CdI2-type HfSe<sub>2</sub>, Zr<sub>i</sub> defect
functional: a hydrogen-like model (on r2SCAN+rVV10's band mass)
remark: a hydrogen-like estimate
HSE06 donor charge transition level below the conduction band minimum: 0.01 eV

hexagonal MnPdGe (20-21) surface (#189)
functional: r²SCAN
surface energy per unit area: 1.12 J/m2

orthorhombic NbCoSi (#62)
functional: r2SCAN+rVV10
ρ<sub>calc</sub>: 7.60 g/cm3
cohesive energy: 6.23 eV/atom
DOS at E<sub>F</sub>: 0.249 per eV per atom

tetragonal TiNbIr<sub>2</sub> (#123)
functional: r²SCAN
modulus of rigidity (G): 113 GPa
modulus of elasticity: 295 GPa

orthorhombic Gd<sub>2</sub>ZrO<sub>5</sub> (#63), N<sub>i</sub> defect
functional: r²SCAN
interstitial nitrogen binding energy: -3.06 eV
partial atomic volume of a single added N atom: 2.9 Å3
change in total magnetic moment of the cell on adding one N atom: 1 μ_B

pyroxene-type BiGaO<sub>3</sub>
functional: HSE
theoretical bandgap energy: 3.09 eV

BaTe2 (I4/mcm), (112) surface
functional: r2SCAN+rVV10
IP: 3.99 eV

Ti6Ir7Ga16 (Fm-3m)
functional: r²SCAN
net spin moment: 0.00 Bohr magnetons per atom

trigonal YZr<sub>2</sub>N<sub>3</sub> (#164)
functional: DFT-LDA
ΔE<sub>f</sub>: -2.14 eV/atom

monoclinic Mo<sub>3</sub>Al<sub>8</sub> (#12)
functional: r²SCAN
bulk elastic modulus: 153 GPa

monoclinic Zr<sub>2</sub>V<sub>2</sub>C<sub>3</sub> (#12)
functional: r²SCAN
elongation of the Wulff polyhedron: 1.09
Wulff shape flatness: 1.02
area fraction of the dominant facet family in the Wulff shape: 61 %
Wulff-averaged surface energy: 2.18 J/m2
nanoparticle formation energy (size 5 nm): -0.575 eV/atom
sphericity (Wulff construction): 0.85

InTi4N3 (P63/mmc)
functional: r²SCAN
bulk elastic modulus: 203 GPa

monoclinic Li<sub>16</sub>BeFe<sub>8</sub>B<sub>7</sub>O<sub>32</sub> (#5)
functional: HSE
volume: 9.4 Å³/atom

tetragonal Sc<sub>2</sub>FeRh<sub>5</sub>B<sub>2</sub> (#127)
functional: r²SCAN
ΔE<sub>f</sub>: -0.81 eV/atom

tetragonal ZnSiSb<sub>2</sub> (#122), H<sub>i</sub> defect
functional: r²SCAN
partial atomic volume of a single added H atom: 2.4 Å3
change in total magnetic moment of the cell on adding one H atom: 0.00 μ_B

orthorhombic VAlB (010) surface (#63)
functional: r²SCAN
electron work function: 3.18 eV